DFT results

r²SCAN gives CaCu5-type Cu₅La an rms vibrational amplitude of lanthanum along a single axis at T = 0 K of 0.039 angstrom and an rms vibrational amplitude of copper along a single axis at T = 0 K of 0.046 angstrom.
HSE06 + spin-orbit coupling predicts that free holes in orthorhombic perovskite CaS₃Zr has a thermoelectric power at 900 K and a carrier density of 1e+18 cm⁻³ of 648 μV K⁻¹, a thermoelectric power at 900 K and a carrier density of 1e+19 cm⁻³ of 451 μV K⁻¹, a thermoelectric power at 900 K and a carrier density of 1e+20 cm⁻³ of 268 μV K⁻¹ and a thermoelectric power at 900 K and a carrier density of 1e+21 cm⁻³ of 132 μV K⁻¹.
HSE06 + spin-orbit coupling predicts that free holes in double perovskite AlCa₂NbO₆ has a thermoelectric power at 600 K and a carrier density of 1e+18 cm⁻³ of 859 μV K⁻¹, a thermoelectric power at 600 K and a carrier density of 1e+19 cm⁻³ of 661 μV K⁻¹, a thermoelectric power at 600 K and a carrier density of 1e+20 cm⁻³ of 462 μV K⁻¹ and a thermoelectric power at 600 K and a carrier density of 1e+21 cm⁻³ of 266 μV K⁻¹.
r²SCAN predicts that Ag₂S₄SnZn in I-42m has a wavenumber ν̃ of the most intense IR line of 321 cm^-1, an integrated intensity of the strongest infrared absorption band of 616 km/mol, a total IR intensity of 1911 km/mol and a frequency of the highest polar LO mode of 354 cm^-1.